First-principles data

| Crystal | Symmetry | Theory | Result |
|---|---|---|---|
| BaCeMoN$_{4}$ | P2$_{1}$/m | r²SCAN shifted to the HSE06 gap | calculated absorption edge offset above E$_{g}$ 0.02 eV; photon energy at which the direct absorption coefficient reaches 10 μm⁻¹ 2.52 eV; coefficient of direct absorption for 589 nm light 0.00 per μm; ideal PCE at 0.5 μm absorber thickness (direct transitions only) 16.3 % |
| DyMoO$_{4}$Br | P$\bar{1}$ | DFT-r2SCAN | K$_{0}$ 39 GPa |
| Ca2Zn2I | P63/mmc | r²SCAN+rVV10 | CIE 1976 lightness 73; a* coordinate in CIELAB color space 7; CIE 1976 b* coordinate 7; C* 10 |
| LaSc$_{5}$Rh$_{4}$ | P4/mmm | DFT-r2SCAN | partial DOS of La 5d states at E$_{F}$ per eV and La atom 1.22; partial DOS of La 4f states at E$_{F}$ per eV and La atom 0.16; partial DOS of Sc 3d states at E$_{F}$ per eV and Sc atom 0.37; partial DOS of Rh 4d states at E$_{F}$ per eV and Rh atom 0.28 |